Simulation summary

GdMnO3 (Pnma) (transition: Curie) was studied in HSE06 fit to orders, where its mean-field estimate of the Curie point from Jij fitted to HSE06 spin-configuration energies equals 83 K, its Weiss temperature θ from exchange constants fitted to HSE06 spin-configuration energies equals -26 K, its magnon bandwidth W from a fit to HSE06 energies of magnetic configurations equals 23 meV and its HSE06 spin wave stiffness coefficient from exchange constants fitted to spin configurations equals 33 meV Å². Experimentally, it has a Curie-Weiss temperature of -34.4 K (orthorhombic perovskite, polycrystal, Curie-Weiss fit of susceptibility).